Computed values

C54 TiGe2 (space group Fddd), (010) surface, 10.8 Å film; PBE; N(E) within ~0.2 eV of EF: 0.529 states/eV per atom
Co3B (space group Pnma), (100) surface, slab thickness = 7.6 Å; LDA; N(E) within ~0.2 eV of EF: 1.071 states/eV per atom; spin polarisation of the electronic states near the Fermi level: -58.81 %; highest spin moment of any atom: 1.561 μ_B
PtSeTe (space group P-3m1); optB86b-vdW; N(E) within ~0.2 eV of EF: 0.410 states/eV per atom
LiNiAl2 (space group Fm-3m), (110) surface, slab thickness = 8.3 Å; PBEsol; N(E) within ~0.2 eV of EF: 0.390 states/eV per atom
MnP-type CoP; PBE; N(E) within ~0.2 eV of EF: 0.496 states/eV per atom
PdAuSn8, thin film exposing the (010) face, ca. 12 Å thick, in the ordered crystal's own setting; PBE; N(E) within ~0.2 eV of EF: 0.468 states/eV per atom
Ta2VSi6 (space group C222), (001) surface, slab thickness = 19.4 Å; PBEsol; N(E) within ~0.2 eV of EF: 0.604 states/eV per atom
RuPd2NiGe2 (space group P-4m2), (001) surface, slab thickness = 19.5 Å; PBEsol; N(E) within ~0.2 eV of EF: 0.918 states/eV per atom